At the r²SCAN level, calcium phosphide (Ca5P8) [C2/m] shows an elastic constant (C11) of 109 GPa, an elastic constant (C12) of 28.6 GPa, an elastic constant (C13) of 30.1 GPa, an elastic constant (C22) of 116 GPa, an elastic constant (C23) of 28.4 GPa and an elastic constant (C33) of 109 GPa.
At the r²SCAN level, the Cr-Rh-Zn compound CrRh3Zn2 [Cmmm] shows an elastic constant (C11) of 346 GPa, an elastic constant (C12) of 91.4 GPa, an elastic constant (C13) of 166 GPa, an elastic constant (C22) of 344 GPa, an elastic constant (C23) of 164 GPa and an elastic constant (C33) of 274 GPa.